## Hf-Au compound Hf₅Au₃ (No. 123), [110]–[001] shear strain: +1.5%
r2SCAN results
mean distance to the nearest neighbour: 2.915 Å
shortest distance from Hf to its first shell of neighbours: 2.894 Å
longest distance from Hf to its first shell of neighbours: 3.232 Å

## Pd-Co-In compound Pd₆CoIn₂ (No. 12), at the lattice parameters of Pd₆AuIn₂
PBEsol results
mean distance to the nearest neighbour: 2.688 Å
mean distance from the Co site to its 14 nearest neighbours: 2.919 Å